compound	system	theory	smallest distance between an tin atom and any ruthenium atom [angstrom]	q_Bader(Sn solute) [e]	normal expansion relative to the clean grain boundary [angstrom]
Sn at the (21-31) twin boundary in hcp Ru	substituting for Ru, 1.07 solute atoms per nm²	DFT (r2SCAN)	2.59	0.59	0.06